triclinic C18H13N3 in P-1, no. 2 | r2SCAN+rVV10 | energy separation between the two highest valence bands: 0.00 eV
Ta8Co in I4/mmm | DFT (r2SCAN) | D(EF): 0.87 per eV per atom